DFT results

DFT-r2SCAN gives Ta2NbV [No. 123] an average net Bader charge per Ta atom of -0.17 e, an average net Bader charge per Nb atom of 0.06 e and an average net Bader charge per V atom of 0.27 e.

DFT-r2SCAN predicts that Sc3PdC4 [No. 71] has a density of states at the Fermi level of 0.25 per eV per atom.

DFT-r2SCAN gives Ca4In2O [No. 141] a mean Bader basin volume V_Bader of Ca of 15.2 Å^3, a mean Bader basin volume V_Bader of In of 44.9 Å^3 and a mean Bader basin volume V_Bader of O of 16.6 Å^3.

DFT-r2SCAN gives ZnAl2 [No. 62] an enthalpy of formation of 0.04 eV/atom.

DFT-r2SCAN predicts that Au8ZnAl2 [No. 12] has an average net Bader charge per Au atom of -0.57 e, an average net Bader charge per Zn atom of 0.64 e and an average net Bader charge per Al atom of 1.98 e.

r²SCAN+rVV10 predicts that CsCuTcBr6 [No. 149] has a me* in the ab plane of 4.1 m₀.

DFT-r2SCAN predicts that Mg2InGa8 [No. 123] has a mean Bader basin volume V_Bader of Mg of 6.2 Å^3, a mean Bader basin volume V_Bader of In of 25.3 Å^3 and a mean Bader basin volume V_Bader of Ga of 21.7 Å^3.

DFT-r2SCAN gives MgZr2Ti [No. 123] a CIE 1976 lightness of 83, a colour parameter a* of 0.00, a b* (CIELAB color) of 0.00 and a C* value in CIELAB color space of 0.00.

r²SCAN+U predicts that Cs2CrPu3O12 [No. 12] has a saturation magnetization of 0.30 T.

r²SCAN+rVV10 gives the 119Sn Mössbauer parameters of Cs4SrSn3Se9 [No. 146] a tin isomer shift referenced to SnO2 or CaSnO3 of 1.54 mm/s, a Mössbauer quadrupole splitting of tin of -0.91 mm/s, a main component Vzz of the EFG tensor at Sn of 9.83 ×10²¹ V/m² and a Sn-site field-gradient asymmetry parameter of 0.85.

r²SCAN+rVV10 gives Fr2NbI2Br4 [No. 139] a 4d-projected electron count per Nb site in the occupied bands of 3.7, a 5p-projected electron count per I site in the occupied bands of 5.4, a centroid of the occupied I 5p PDOS (E_VBM = 0) of -2.33 eV, a 4p-projected electron count per Br site in the occupied bands of 5.4 and a centroid of the occupied Br 4p PDOS (E_VBM = 0) of -3.26 eV.

DFT-r2SCAN predicts that La2ScPd3Ga4 [No. 115] has an interband ε2 at 3 eV of 8.4 and an interband ε2 at 5 eV of 6.5.

r²SCAN+rVV10 predicts that SrYCuTe2Se [No. 63] has an enthalpy of formation of -1.54 eV/atom.

DFT-r2SCAN gives C14 VBe2 [No. 194] an interband ε2 at 3 eV of 15 and an interband ε2 at 5 eV of 7.3.

r²SCAN+U+rVV10 predicts that V3SeBr7 [No. 8] has a m(Se) of -0.11 Bohr magnetons.

DFT-r2SCAN predicts that KCd2Zn2P3 [No. 166] has a theoretical band gap of 0.79 eV.